{"formula": "C₃H₆N₁₀O", "sg": "P2₁/c", "xc": "r2SCAN+rVV10", "average QTAIM charge of C [e]": 1.53, "average QTAIM charge of H [e]": 0.51, "average QTAIM charge of O [e]": -0.65, "average QTAIM charge of N [e]": -0.70}
{"formula": "RhPd2Pt6", "sg": "C2/m", "xc": "r²SCAN", "average QTAIM charge of Rh [e]": 0.25, "average QTAIM charge of Pd [e]": 0.09, "average QTAIM charge of Pt [e]": -0.07}
{"formula": "cesium zinc fluoride (Cs₂ZnF₄)", "sg": "I4/mmm", "xc": "r²SCAN", "average QTAIM charge of Cs [e]": 0.91, "average QTAIM charge of Zn [e]": 1.49, "average QTAIM charge of F [e]": -0.83}
{"formula": "La3Sn", "sg": "I4/mmm", "xc": "r²SCAN", "average QTAIM charge of La [e]": 0.58, "average QTAIM charge of Sn [e]": -1.75}
{"formula": "Sr-Ca-La-Rh compound SrCaLa₂Rh", "sg": "P4/mmm", "xc": "r²SCAN", "average QTAIM charge of Sr [e]": 0.68, "average QTAIM charge of Ca [e]": 1.18, "average QTAIM charge of La [e]": 0.34, "average QTAIM charge of Rh [e]": -2.55}
{"formula": "Ba6PtAs2", "sg": "C2/m", "xc": "r2SCAN+rVV10", "average QTAIM charge of Ba [e]": 0.92, "average QTAIM charge of Pt [e]": -1.78, "average QTAIM charge of As [e]": -1.88}
{"formula": "calcium iridium silicide (Ca₂Ir₂Si)", "sg": "C2/c", "xc": "r²SCAN", "average QTAIM charge of Ca [e]": 1.36, "average QTAIM charge of Ir [e]": -1.78, "average QTAIM charge of Si [e]": 0.84}
{"formula": "cadmium indium bromide (CdIn₂Br₄)", "sg": "Pbam", "xc": "r2SCAN+rVV10", "average QTAIM charge of Cd [e]": 1.09, "average QTAIM charge of In [e]": 0.72, "average QTAIM charge of Br [e]": -0.63}